When InAs/Zn0.25Cd0.5Mg0.25Se on InAs(110) is calculated with HSE06 + SOC, the barrier height for holes going from InAs to Zn$_{0.25}$Cd$_{0.5}$Mg$_{0.25}$Se is 0.975 eV, the calculated E$_{g}$(InAs) is 0.300 eV and the calculated E$_{g}$(Zn$_{0.25}$Cd$_{0.5}$Mg$_{0.25}$Se) is 1.82 eV.
We ran HSE06 + SOC on the interface of Al$_{0.0625}$Ga$_{0.9375}$N with In$_{0.125}$Ga$_{0.875}$N on GaN(10$\bar{1}$0) (remark: this method failed a lab check: barrier for holes) and found that its barrier height for holes going from Al$_{0.0625}$Ga$_{0.9375}$N to In$_{0.125}$Ga$_{0.875}$N is -0.188 eV.